{"formula": "LiCd2AlSe4", "sg": "No. 121", "xc": "HSE06", "atomic volume [Å³ per atom]": 26.0}
{"formula": "RbZn4P2Bi", "sg": "R-3m", "xc": "r²SCAN", "atomic volume [Å³ per atom]": 23.5}